Al<sub>5</sub>GaAs<sub>6</sub> in C222, #21 was studied in DFT-r2SCAN, where its unit-cell edge length a equals 5.679 Å, its unit cell dimension b equals 17.01 Å and its c equals 5.679 Å.
Within DFT-r2SCAN, Rh incorporated on the Fe sublattice in naquite (FeSi) (1 in every 32 substituted) (remark: doubtful: the cells may be in different spin or electronic states, so their differences needn't come from the stated change) is found to have a unit-cell edge length a of 4.453 Å, an average nearest-neighbor distance at the 13-coordinate dopant site of 2.608 Å and a per-atom volume change ΔV/V<sub>0</sub> of 3.441 %.